Relaxed structures from a DFT study of these cases:
- C on O's site with added H near the interface of amorphous HfO2 on amorphous InGa3Zn2O8
- C on O's site near the interface of amorphous HfO2 on amorphous InGa3Zn2O8

They can include metastable forms and reference structures, such as a clean host or a free molecule. Learned potentials proposed many of the starting structures, and made any amorphous part.

A periodic cell (CGa30Hf40In10O159Zn20, charge -2), relaxed in r2SCAN:
260
Lattice="11 0 0 0 11 0 0 0 25.96" pbc="T T T"
O 6.3 8.354 0.024
Ga 0.872 4.803 0.21
O 0.628 1.299 0.356
Ga 1.827 9.305 0.552
O 4.282 10.968 0.661
O 4.519 5.719 0.76
O 0.585 7.974 0.79
O 3.474 8.433 0.922
Zn 4.766 1.87 0.98
O 10.274 5.789 0.963
In 9.705 2.431 1.069
O 7.691 9.939 1.344
Zn 7.273 0.841 1.707
O 1.843 5.486 1.69
O 7.194 5.852 1.701
Zn 7.097 7.951 1.802
In 9.789 9.817 1.818
O 1.042 10.334 1.913
Ga 1.402 1.288 2.098
O 6.222 2.611 2.136
Zn 5.719 4.564 2.094
Ga 4.519 9.76 2.091
O 3.161 2.019 2.165
O 0.591 3.035 2.349
Ga 0.518 6.753 2.271
O 9.075 7.777 2.312
O 9.351 0.858 2.453
Ga 8.903 5.591 2.529
In 3.479 6.762 2.479
O 8.896 3.704 2.566
Zn 2.656 3.829 2.701
O 5.254 8.076 2.873
O 5.774 0.058 2.972
O 1.708 7.85 3.156
O 4.251 4.902 3.385
O 3.352 10.163 3.462
Zn 7.548 2.843 3.639
O 10.592 5.789 3.567
Zn 4.055 1.005 3.708
Ga 1.508 9.667 3.716
Ga 0.182 4.062 3.865
O 1.194 0.771 4.022
O 10.324 9.657 3.961
O 8.157 6.087 4.253
In 10.107 0.815 4.486
O 1.909 4.277 4.549
In 9.097 7.959 4.477
Ga 6.772 10.675 4.453
Ga 5.488 7.905 4.729
O 7.143 8.913 4.672
O 8.032 1.028 4.889
O 3.489 6.916 4.867
O 10.29 2.972 5.036
O 6.574 3.611 5.059
O 3.685 2.014 5.241
Ga 3.468 5.067 5.163
Ga 7.229 5.217 5.54
O 1.657 9.354 5.57
O 5.919 6.47 5.749
O 5.879 0.295 5.926
In 1.913 1.274 6.005
Ga 2.798 8.064 6.112
Zn 5.061 2.932 6.183
O 4.607 8.732 6.317
O 9.812 7.916 6.417
O 10.869 0.348 6.494
Ga 7.489 1.153 6.748
Zn 0.076 9.333 6.696
Ga 10.484 3.443 6.809
O 4.066 4.567 6.832
Ga 4.773 10.424 7.089
O 8.028 5.211 7.211
O 10.599 5.191 7.275
O 3.066 0.066 7.375
O 1.065 2.642 7.355
O 6.344 2.366 7.534
O 9.119 2.35 7.525
Zn 5.705 7.254 7.461
Ga 9.152 6.669 7.61
O 2.054 7.505 7.689
O 8.391 10.79 7.692
Ga 10 0.678 8.152
O 7.483 7.702 8.159
Zn 0.946 5.955 8.293
O 5.875 10.462 8.528
O 0.444 9.892 8.634
In 7.727 3.669 8.666
Ga 4.236 4.742 8.773
Ga 7.484 9.466 8.79
O 4.567 6.754 8.92
Ga 2.247 10.433 8.915
Zn 1.841 2.691 9.049
O 3.83 2.935 9.125
Zn 5.579 1.55 9.173
O 10.252 6.989 9.184
O 6.047 4.742 9.405
Ga 2.868 7.488 9.427
O 3.515 9.256 9.538
O 2.4 5.565 9.569
O 2.034 0.849 10.015
O 10.062 1.065 9.964
O 7.276 2.108 10.016
Ga 10.721 8.791 10.005
O 8.94 9.464 10.062
In 6.367 6.645 10.264
O 8.878 4.286 10.381
O 6.404 8.839 10.427
O 1.374 7.971 10.596
O 4.848 0.71 10.7
Ga 9.603 5.954 10.684
Ga 4.885 9.906 10.722
O 1.288 3.253 10.798
Ga 8.42 0.983 10.88
O 8.233 7.012 11.145
Zn 0.583 0.495 11.182
In 3.498 2.161 11.223
Ga 1.978 4.976 11.403
O 3.664 4.198 11.641
O 0.057 5.403 11.638
Ga 7.911 8.991 11.64
Zn 7.483 3.612 11.703
O 0.009 9.671 11.829
In 10.523 3.177 12.042
O 5.299 6.534 12.021
O 7.58 10.852 12.039
O 8.757 2.107 12.341
O 4.479 9.321 12.401
Ga 1.133 8.16 12.501
Ga 5.112 4.817 12.627
O 2.08 6.421 12.787
O 0.264 1.266 12.928
O 3.084 1.146 12.972
C 6.315 3.427 13.234
Zn 5.724 8.037 13.23
O 7.609 8.4 13.327
O 1.206 3.764 13.429
O 10.61 7.497 13.426
Zn 10.181 10.586 13.391
O 9.532 4.431 13.58
Zn 3.498 10.315 13.627
Hf 0.18 5.577 13.849
Hf 7.307 1.449 13.883
O 2.132 8.694 14.048
Hf 1.807 2.033 14.195
O 4.164 5.196 14.293
O 8.686 0.043 14.545
Zn 9.026 7.825 14.468
Hf 3.151 6.887 14.627
O 4.928 7.768 14.975
O 0.066 10.383 15.134
O 5.673 1.764 15.16
Hf 5.195 3.759 15.227
O 8.538 2.381 15.283
O 1.604 5.731 15.313
O 5.865 10.275 15.301
Hf 8.58 4.39 15.427
O 2.909 10.917 15.405
O 3.111 2.919 15.555
O 10.018 5.881 15.611
O 6.774 5.175 15.698
O 0.654 1.823 15.856
Hf 9.843 0.861 16.03
O 8.042 7.96 16.092
Hf 1.476 9.424 16.107
Hf 4.676 0.447 16.357
Hf 6.147 8.657 16.412
O 2.655 7.666 16.572
O 10.935 8.053 16.796
O 0.075 4.011 17.035
Hf 0.63 6.132 17.039
Hf 1.85 2.953 17.232
O 5.314 3.874 17.259
O 8.422 4.334 17.489
O 9.835 10.399 17.52
O 5.406 7.115 17.65
O 4.695 9.684 17.632
O 5.989 1.077 17.786
O 9.462 1.832 17.847
Hf 9.072 8.459 17.797
O 3.452 1.732 17.946
Hf 6.715 5.504 17.87
O 2.022 10.084 17.887
O 2.205 4.834 18.031
O 7.298 9.509 18.066
Hf 3.604 8.026 18.401
O 0.971 1.718 18.696
Hf 9.971 3.638 18.715
O 8.155 6.79 18.68
Hf 5.225 2.704 18.9
O 10.71 5.741 18.864
O 1.633 7.487 19.023
Hf 10.109 0.461 19.213
Hf 2.62 0.414 19.362
Hf 6.507 10.917 19.374
O 6.059 4.637 19.563
O 10.09 8.364 19.589
O 3.81 6.41 19.72
O 6.929 2.021 19.889
Hf 1.76 5.589 19.915
O 4.615 0.859 20.076
O 8.76 4.489 20.12
O 3.304 9.376 20.064
O 0.734 10.702 20.216
O 8.426 10.762 20.181
O 0.676 3.896 20.286
Hf 9.421 6.422 20.393
O 9.775 2.091 20.462
O 4.093 3.375 20.473
Hf 0.899 8.702 20.535
O 6.169 9.702 21.037
O 2.313 1.544 21.174
Hf 4.715 5.252 21.195
Hf 7.647 3.244 21.287
O 0.369 6.728 21.288
O 8.058 7.625 21.342
Hf 0.513 2.311 21.472
O 2.621 5.516 21.764
Hf 4.356 8.979 21.861
Hf 8.154 9.563 21.856
Hf 4.174 1.944 22.019
O 5.294 7.124 22.041
O 10.278 9.396 21.99
O 6.611 4.839 22.051
O 2.278 8.374 22.14
O 9.107 5.572 22.395
O 6.194 2.1 22.521
O 4.177 10.892 22.533
O 4.215 3.925 22.93
Hf 7.238 6.605 22.932
O 8.667 2.773 22.984
O 0.436 3.451 23.113
Hf 1.622 6.7 23.073
O 0.409 0.902 23.231
O 7.27 8.631 23.549
O 8.691 10.72 23.527
Hf 10.688 10.118 23.775
Hf 9.624 4.361 23.898
O 3.156 1.662 24.041
O 0.326 8.151 23.985
O 4.287 8.87 24.023
Hf 7.086 2.153 24.393
O 3.11 6.324 24.414
O 0.316 5.743 24.527
O 5.807 5.918 24.495
Hf 1.248 2.155 24.632
Hf 3.912 10.807 24.558
O 6.061 0.255 24.677
O 8.536 6.416 24.686
Hf 4.133 4.448 24.796
O 1.911 10.226 24.943
O 8.04 3.839 25.14
Hf 7.503 9.931 25.169
O 5.415 2.966 25.403
Hf 10.195 7.311 25.407
Hf 4.651 7.413 25.366
O 10.677 3.462 25.525
O 2.327 3.785 25.481
O 9.616 9.367 25.546
Zn 7.209 5.421 25.815
O 8.192 1.208 25.884

A periodic cell (CGa30Hf40In10O159Zn20, charge +4), relaxed in r2SCAN:
260
Lattice="11 0 0 0 11 0 0 0 25.96" pbc="T T T"
O 6.334 8.397 0.004
Ga 0.873 4.86 0.225
O 0.621 1.318 0.346
Ga 1.836 9.352 0.548
O 4.518 5.745 0.719
O 4.295 10.985 0.657
O 0.644 7.974 0.771
O 3.478 8.465 0.921
Zn 4.767 1.889 0.994
O 10.273 5.83 0.955
In 9.724 2.44 1.078
O 7.695 9.966 1.351
Zn 7.275 0.857 1.741
O 1.835 5.506 1.717
O 7.196 5.88 1.697
Zn 7.109 7.974 1.796
In 9.785 9.846 1.848
O 1.018 10.353 1.916
Ga 1.392 1.291 2.104
O 6.224 2.615 2.136
Zn 5.736 4.578 2.078
Ga 4.517 9.765 2.099
O 3.15 2.013 2.167
Ga 0.5 6.782 2.288
O 9.101 7.802 2.312
O 0.588 3.03 2.356
O 9.335 0.877 2.479
Ga 8.903 5.592 2.514
In 3.461 6.775 2.461
O 8.903 3.715 2.556
Zn 2.632 3.829 2.68
O 5.251 8.06 2.857
O 5.77 0.045 3
O 1.685 7.864 3.196
O 4.253 4.88 3.352
O 3.336 10.153 3.463
Zn 7.559 2.853 3.611
O 10.578 5.791 3.575
Zn 4.04 0.994 3.684
Ga 1.492 9.683 3.719
Ga 0.166 4.057 3.866
O 10.322 9.651 4.022
O 1.172 0.755 4.054
O 8.135 6.07 4.247
In 10.089 0.798 4.504
In 9.104 7.924 4.472
Ga 6.757 10.601 4.463
O 1.897 4.252 4.564
Ga 5.51 7.816 4.693
O 7.136 8.841 4.691
O 3.493 6.881 4.832
O 8.029 0.925 4.948
O 10.25 2.939 5.016
O 6.633 3.523 5.107
Ga 3.477 5.029 5.112
O 3.7 1.92 5.274
Ga 7.239 5.167 5.526
O 1.658 9.4 5.605
O 5.878 6.371 5.742
O 5.902 0.155 6.005
In 1.919 1.203 6.011
Ga 2.791 8.068 6.016
Zn 5.092 2.859 6.116
O 4.597 8.653 6.333
O 9.774 7.876 6.452
O 10.838 0.328 6.61
Zn 0.012 9.329 6.64
Ga 7.456 1.045 6.753
Ga 10.473 3.353 6.775
O 4.028 4.476 6.807
Ga 4.757 10.325 7.123
O 8.035 5.121 7.208
O 10.575 5.11 7.235
O 1.109 2.667 7.313
O 3.086 0.03 7.446
Zn 5.655 7.219 7.415
O 6.293 2.245 7.561
O 9.123 2.283 7.572
Ga 9.152 6.565 7.573
O 2.089 7.444 7.625
O 8.308 10.74 7.839
Zn 1.115 5.822 7.86
Ga 9.924 0.627 8.243
O 7.404 7.566 8.235
In 7.714 3.532 8.604
Ga 4.279 4.673 8.651
O 0.403 9.738 8.679
O 5.749 10.222 8.681
Ga 7.46 9.332 8.821
Ga 2.168 10.363 8.89
Zn 1.855 2.691 8.994
O 4.548 6.7 8.955
Zn 5.438 1.5 9.163
O 10.134 6.831 9.213
O 3.844 2.945 9.306
O 6.077 4.661 9.277
O 2.394 5.452 9.402
Ga 2.827 7.41 9.369
O 3.335 9.178 9.705
O 1.871 0.831 9.913
Ga 10.684 8.569 9.938
O 7.149 1.97 10.046
O 9.905 1.041 10.107
O 8.916 9.236 10.095
In 6.318 6.534 10.179
O 8.795 4.035 10.457
Ga 9.449 5.761 10.594
O 6.395 8.665 10.576
Ga 4.887 9.822 10.621
O 1.303 7.609 10.654
O 4.825 0.647 10.77
O 1.472 3.223 10.864
Ga 8.253 0.889 11.008
Ga 1.677 5.065 11.065
Zn 0.514 0.391 11.172
In 3.304 1.962 11.201
O 8.08 6.717 11.258
Zn 6.93 3.362 11.514
O 10.882 5.202 11.597
Ga 7.992 8.657 11.648
O 4.995 5.503 11.75
O 10.994 9.579 11.773
In 10.199 3.039 11.943
C 5.229 4.305 11.988
O 7.934 10.584 12.264
Ga 1.032 8.157 12.434
O 4.6 9.319 12.406
O 8.06 2.098 12.532
O 4.236 3.558 12.533
O 2.607 0.762 12.716
O 2.171 5.763 12.733
O 10.843 1.241 12.845
O 10.637 7.338 13.332
Zn 9.981 10.369 13.323
O 7.759 8.235 13.414
Zn 3.385 10.181 13.525
O 1.189 3.416 13.561
Zn 5.966 8.767 13.555
O 9.639 4.121 13.667
Hf 0.155 5.43 13.744
O 2.2 8.519 13.808
Ga 2.809 4.25 13.874
Hf 7.381 0.869 14.128
Hf 1.493 1.425 14.224
O 4.196 5.284 14.601
Zn 8.99 7.451 14.623
Hf 3.251 7.085 14.784
O 5.68 1.875 14.871
O 0.348 10.641 14.873
O 8.771 10.64 14.862
O 7.057 4.67 14.998
O 5.015 7.92 15.021
O 6.063 10.402 15.126
O 1.634 5.696 15.206
O 8.498 2.107 15.333
O 3.047 2.892 15.302
Hf 5.348 3.82 15.326
O 2.924 10.941 15.317
O 9.984 5.88 15.462
Hf 8.841 4.117 15.588
O 0.602 1.841 15.997
Hf 9.887 0.811 16.147
Hf 4.687 0.557 16.305
O 7.987 7.735 16.279
Hf 1.301 9.512 16.326
O 2.635 7.85 16.544
Hf 6.245 8.757 16.513
O 10.892 8.009 16.691
O 10.904 4.022 16.92
Hf 0.545 6.045 16.959
Hf 1.848 2.991 17.166
O 5.416 4.103 17.228
O 8.322 4.431 17.515
O 4.773 9.846 17.494
O 10.333 10.345 17.494
O 6.04 1.225 17.658
O 5.465 7.273 17.688
O 3.529 1.838 17.768
O 9.478 1.795 17.903
O 2.099 4.895 17.912
Hf 9.148 8.496 17.852
O 7.494 9.739 17.937
O 2.158 10.184 17.897
Hf 6.805 5.7 18.083
Hf 3.599 8.153 18.477
O 1.087 1.85 18.655
Hf 10.02 3.67 18.831
O 10.683 5.816 18.799
O 8.178 6.943 18.834
Hf 5.293 2.832 18.895
O 1.656 7.64 19.042
Hf 10.19 0.475 19.297
Hf 6.591 0.094 19.36
Hf 2.714 0.563 19.369
O 6.083 4.775 19.607
O 3.791 6.448 19.636
O 10.128 8.469 19.6
O 6.984 2.151 19.849
Hf 1.766 5.712 19.89
O 4.692 0.984 19.96
O 3.464 9.495 20.031
O 8.77 4.542 20.106
O 0.666 3.998 20.238
O 0.871 10.788 20.19
O 8.49 10.854 20.166
O 9.913 2.135 20.451
O 4.165 3.456 20.451
Hf 9.471 6.473 20.489
Hf 0.911 8.804 20.634
O 6.244 9.835 20.967
O 2.388 1.668 21.142
Hf 4.688 5.348 21.26
O 0.399 6.79 21.27
Hf 7.637 3.354 21.383
O 8.156 7.709 21.4
Hf 0.593 2.414 21.538
O 2.619 5.592 21.723
Hf 4.434 9.089 21.881
Hf 8.187 9.655 21.887
O 5.326 7.217 21.981
O 10.35 9.526 21.972
Hf 4.209 2.064 22.087
O 6.598 4.924 22.076
O 2.345 8.434 22.103
O 9.102 5.581 22.377
O 4.24 0.004 22.517
O 6.233 2.187 22.507
O 4.218 4.02 22.933
O 8.705 2.837 22.995
Hf 7.255 6.69 22.966
O 0.49 3.557 23.131
Hf 1.655 6.764 23.111
O 0.457 0.992 23.206
O 7.248 8.728 23.522
O 8.742 10.776 23.54
Hf 10.748 10.202 23.815
O 3.184 1.739 24.032
Hf 9.64 4.432 23.95
O 0.342 8.214 23.951
O 4.31 8.946 24.011
Hf 7.107 2.203 24.438
O 3.141 6.389 24.388
O 0.336 5.808 24.527
O 5.827 6 24.477
Hf 3.936 10.877 24.568
O 6.078 0.316 24.67
Hf 1.271 2.221 24.667
O 8.568 6.465 24.663
Hf 4.151 4.509 24.854
O 1.913 10.286 24.932
O 8.053 3.893 25.159
Hf 7.526 10 25.189
O 5.424 3.008 25.408
Hf 10.223 7.381 25.417
Hf 4.671 7.488 25.373
O 10.694 3.502 25.532
O 2.342 3.846 25.501
O 9.652 9.422 25.553
Zn 7.218 5.489 25.809
O 8.202 1.235 25.891

A periodic cell (CGa30Hf40In10O159Zn20), relaxed in r2SCAN:
260
Lattice="11 0 0 0 11 0 0 0 25.96" pbc="T T T"
O 6.311 8.382 0.013
Ga 0.886 4.838 0.197
O 0.634 1.314 0.359
Ga 1.83 9.337 0.55
O 4.527 5.736 0.739
O 4.293 10.981 0.658
O 0.581 8.011 0.803
O 3.472 8.452 0.913
Zn 4.775 1.882 0.983
O 10.287 5.82 0.95
In 9.729 2.439 1.079
O 7.704 9.953 1.34
Zn 7.287 0.85 1.724
O 1.847 5.496 1.688
O 7.192 5.864 1.707
Zn 7.095 7.964 1.794
In 9.795 9.816 1.83
O 1.043 10.35 1.926
Ga 1.405 1.289 2.11
O 6.225 2.616 2.142
Zn 5.722 4.571 2.081
Ga 4.515 9.769 2.092
O 3.162 2.02 2.167
Ga 0.52 6.765 2.273
O 9.06 7.777 2.328
O 0.591 3.028 2.365
O 9.349 0.864 2.464
Ga 8.905 5.604 2.528
In 3.479 6.764 2.463
O 8.899 3.718 2.553
Zn 2.644 3.832 2.692
O 5.243 8.076 2.863
O 5.777 0.057 2.982
O 1.717 7.853 3.159
O 4.251 4.896 3.373
O 3.352 10.166 3.471
Zn 7.558 2.863 3.631
O 10.597 5.792 3.562
Zn 4.06 1.011 3.699
Ga 1.514 9.664 3.724
Ga 0.171 4.061 3.872
O 1.183 0.763 4.044
O 10.313 9.646 3.982
O 8.171 6.056 4.277
In 10.095 0.805 4.493
In 9.071 7.949 4.484
Ga 6.755 10.656 4.468
O 1.904 4.256 4.555
Ga 5.463 7.886 4.716
O 7.115 8.892 4.687
O 8.027 0.987 4.923
O 3.479 6.896 4.87
O 10.242 2.973 5.027
O 6.609 3.561 5.103
Ga 3.468 5.046 5.151
O 3.696 1.988 5.255
Ga 7.22 5.195 5.55
O 1.633 9.331 5.582
O 5.905 6.446 5.729
O 5.877 0.258 5.969
In 1.909 1.271 5.998
Ga 2.765 8.03 6.111
Zn 5.074 2.902 6.181
O 4.578 8.705 6.329
O 9.75 7.903 6.444
O 10.834 0.337 6.524
Zn 0.024 9.323 6.66
Ga 7.476 1.123 6.76
Ga 10.434 3.418 6.798
O 4.075 4.536 6.822
Ga 4.739 10.397 7.1
O 1.046 2.664 7.304
O 7.961 5.191 7.258
O 10.537 5.159 7.308
O 3.032 0.042 7.376
Zn 5.659 7.247 7.423
O 6.326 2.323 7.582
O 9.092 2.317 7.561
Ga 9.115 6.633 7.618
O 2.022 7.458 7.691
O 8.334 10.764 7.766
Ga 9.965 0.625 8.185
O 7.419 7.662 8.214
Zn 0.917 5.916 8.283
O 0.369 9.853 8.639
O 5.793 10.413 8.591
In 7.698 3.619 8.682
Ga 4.212 4.701 8.743
Ga 7.435 9.432 8.833
O 4.532 6.697 8.886
Ga 2.182 10.374 8.878
Zn 1.756 2.703 9.007
O 3.761 2.91 9.119
Zn 5.519 1.535 9.182
O 10.184 6.943 9.214
Ga 2.837 7.435 9.427
O 6.005 4.662 9.474
O 3.454 9.215 9.535
O 2.363 5.512 9.588
O 1.949 0.808 9.959
O 9.976 1.014 10.012
Ga 10.683 8.736 10.007
O 7.223 2.06 10.122
O 8.898 9.415 10.141
In 6.327 6.627 10.187
O 8.856 4.18 10.441
O 6.38 8.813 10.462
O 1.327 7.904 10.578
O 4.822 0.721 10.738
Ga 9.55 5.886 10.687
Ga 4.849 9.903 10.662
O 1.202 3.192 10.778
Ga 8.362 0.855 10.954
In 3.334 2.08 11.137
Zn 0.53 0.467 11.169
O 8.154 6.901 11.178
Ga 1.889 4.906 11.405
Zn 7.408 3.419 11.628
O 3.567 4.092 11.707
O 10.99 5.346 11.66
Ga 7.885 8.845 11.684
O 0.031 9.639 11.828
O 5.162 6.616 11.917
In 10.416 3.099 12.065
O 7.522 10.726 12.159
O 8.627 1.959 12.449
O 4.432 9.355 12.359
Ga 1.115 8.098 12.474
Ga 4.899 4.965 12.572
O 2.063 6.384 12.781
O 3.03 1.133 12.941
O 0.228 1.258 12.926
C 6.343 3.775 13.184
Zn 5.649 8.071 13.168
O 1.222 3.767 13.379
O 10.566 7.457 13.387
O 7.555 8.285 13.38
Zn 10.338 10.473 13.446
Zn 3.413 10.305 13.578
O 9.575 4.271 13.689
Hf 0.165 5.548 13.839
Hf 7.375 0.906 14.026
O 2.094 8.684 14.027
Hf 1.8 2.062 14.167
O 4.202 5.278 14.334
Zn 8.976 7.634 14.509
Hf 3.117 6.942 14.645
O 8.816 10.753 14.661
O 5.593 1.845 14.86
O 4.883 7.925 14.941
O 0.223 10.48 15.156
O 6.16 10.492 15.234
O 8.489 2.171 15.304
Hf 5.199 3.797 15.255
O 1.583 5.741 15.298
O 2.995 10.886 15.397
O 3.14 2.935 15.522
Hf 8.777 4.201 15.615
O 6.955 4.993 15.579
O 9.98 5.917 15.583
O 0.669 1.893 15.841
Hf 9.923 0.841 16.082
O 8.021 7.894 16.148
Hf 1.523 9.426 16.155
Hf 4.709 0.549 16.292
Hf 6.181 8.733 16.343
O 2.667 7.665 16.572
O 10.94 8.073 16.787
O 10.981 4.03 16.973
Hf 0.594 6.141 17.023
Hf 1.854 2.982 17.209
O 5.313 3.966 17.232
O 4.714 9.753 17.439
O 9.917 10.4 17.545
O 8.408 4.313 17.613
O 5.464 7.191 17.588
O 6.03 1.156 17.715
Hf 9.075 8.489 17.812
O 3.5 1.765 17.876
O 9.54 1.847 17.866
Hf 6.764 5.575 17.867
O 2.089 10.095 17.902
O 2.152 4.856 17.988
O 7.319 9.581 18.023
Hf 3.644 8.074 18.394
O 1.04 1.759 18.665
O 8.177 6.818 18.71
Hf 10.032 3.654 18.805
Hf 5.271 2.767 18.883
O 10.726 5.761 18.867
O 1.671 7.549 19.039
Hf 10.167 0.475 19.243
Hf 2.692 0.463 19.347
Hf 6.566 0 19.357
O 6.098 4.715 19.523
O 3.838 6.416 19.643
O 10.1 8.393 19.592
O 6.977 2.086 19.857
Hf 1.785 5.641 19.901
O 4.676 0.921 20.023
O 3.467 9.427 20.009
O 8.822 4.507 20.183
O 0.813 10.732 20.203
O 8.469 10.809 20.168
O 0.723 3.926 20.282
Hf 9.443 6.454 20.431
O 9.86 2.109 20.468
O 4.153 3.419 20.455
Hf 0.893 8.736 20.55
O 6.223 9.779 21.009
O 2.372 1.587 21.148
Hf 4.737 5.309 21.185
Hf 7.655 3.283 21.321
O 0.391 6.751 21.287
O 8.086 7.669 21.349
Hf 0.575 2.343 21.504
O 2.662 5.578 21.735
Hf 4.413 9.037 21.847
Hf 8.176 9.609 21.86
Hf 4.21 2 22.034
O 6.627 4.885 22.032
O 5.321 7.174 22.003
O 10.312 9.446 21.981
O 2.32 8.418 22.088
O 9.119 5.628 22.424
O 6.229 2.137 22.516
O 4.223 10.946 22.522
O 4.236 3.969 22.917
Hf 7.256 6.651 22.947
O 8.701 2.806 22.984
O 0.476 3.49 23.124
Hf 1.658 6.751 23.07
O 0.447 0.939 23.222
O 7.267 8.681 23.532
O 8.719 10.754 23.526
Hf 10.72 10.157 23.783
Hf 9.65 4.391 23.908
O 3.181 1.7 24.031
O 0.367 8.193 23.975
O 4.298 8.905 24.01
Hf 7.109 2.184 24.412
O 3.128 6.354 24.4
O 0.339 5.78 24.512
O 5.819 5.958 24.48
Hf 3.935 10.841 24.554
O 6.079 0.289 24.678
Hf 1.273 2.182 24.651
O 8.54 6.481 24.701
Hf 4.153 4.478 24.799
O 1.923 10.269 24.943
O 8.051 3.885 25.126
Hf 7.522 9.962 25.171
O 5.431 2.992 25.405
Hf 10.221 7.344 25.397
Hf 4.66 7.451 25.362
O 10.694 3.488 25.53
O 2.346 3.815 25.48
O 9.636 9.396 25.537
Zn 7.22 5.465 25.815
O 8.208 1.239 25.89
